With r²SCAN+D3(BJ)-ATM, we obtain for intermetallic LaAu2Cd2 (Fmmm) a mean atomic volume of 23.2 Å3/atom.
Calculations on BaAuIn3 (I4mm) (+1% biaxial strain in the (110) plane) with r2SCAN meta-GGA yield a mean atomic volume of 28.2 Å3/atom.
Calculations on Si5Ge (P21) with GFN1-xTB (tight binding) yield a mean atomic volume of 20.6 Å3/atom.
Calculations on intermetallic SrSn2 (Pnma) with HSE06 hybrid DFT yield a mean atomic volume of 33.4 Å3/atom.
Calculations on intermetallic SrMgZn (P4/nmm) with HSE06 hybrid DFT yield a mean atomic volume of 29.0 Å3/atom.
Calculations on the scandium gallium nitride Sc3GaN4 (Pmmm) with PET-OMAD-S (machine-learned potential) yield a mean atomic volume of 10.8 Å3/atom.
With r2SCAN meta-GGA, we obtain for AgPbTeF (P4/nmm) a mean atomic volume of 22.7 Å3/atom.
With r2SCAN meta-GGA, we obtain for TiSiSb (P4/nmm) a mean atomic volume of 17.9 Å3/atom.